First-principles data

Within DFT-PBEsol, GePbCSn (P3m1) is found to have a density of states within about 0.2 eV of the Fermi energy of 0.287 states/eV per atom.